compound; space group; system; method; conduction band minimum below the vacuum level [eV]; experimental value
BN; P-6m2; sheet, 3 layers; r2SCAN+rVV10; 1.02; BN (cubic, F-43m): electron affinity = -0.3 eV